Computed values

Q: What does PBE+U give for cubic Mn<sub>3</sub>As<sub>4</sub>O<sub>6</sub>F<sub>6</sub> in I-43m?
A: The enthalpy of formation is -2.2 eV per atom.

Q: What does DFT-LDA give for hexagonal Mg<sub>2</sub>SbSe<sub>2</sub> in P6<sub>3</sub>/mmc (remark: doubtful: it includes the strain energy of another functional's geometry)?
A: The enthalpy of formation is -0.4 eV per atom.

Task: estimate the DFT (PBE) result for Pb3SnTi2O9 in P4/mmm (remark: doubtful: it includes the strain energy of another functional's geometry).
Answer: enthalpy of formation -1.9 eV per atom

Q: What does DFT-LDA give for orthorhombic MnFePtNi in Pmmm?
A: The enthalpy of formation is -0.1 eV per atom.

Task: estimate the DFT (PBEsol) result for trigonal Ti<sub>2</sub>Si<sub>3</sub>C<sub>5</sub> in P3m1.
Answer: enthalpy of formation -0.2 eV per atom

Task: estimate the TPSS result for cubic BaHf2O6Sr in No. 225 (remark: doubtful: it includes the strain energy of another functional's geometry).
Answer: enthalpy of formation -3.4 eV per atom

Q: What does DFT (PBEsol) give for orthorhombic NbTiSi<sub>2</sub> in Cmmm?
A: The enthalpy of formation is -0.5 eV per atom.

Q: What does PET-OMat-S (machine-learned potential) give for rhombohedral InBPAs in R3m?
A: The enthalpy of formation is 0.1 eV per atom.

Task: estimate the MACE-MPA-0 (machine-learned potential) result for orthorhombic LiLaCdP<sub>2</sub> in Pmmm.
Answer: enthalpy of formation -0.7 eV per atom

Q: What does PBE+D3(BJ) give for trigonal ordered GeS<sub>1.5</sub>Te<sub>0.5</sub> in P3m1?
A: The enthalpy of formation is -0.3 eV per atom.

Task: estimate the DFT (r2SCAN) result for TiCr2NbO8 in Cmmm.
Answer: enthalpy of formation -2.7 eV per atom

Q: What does PET-OMat-S+D3(BJ) (machine-learned potential) give for monoclinic In<sub>4</sub>Ga<sub>3</sub>AlN<sub>8</sub> in Pm?
A: The enthalpy of formation is -0.4 eV per atom.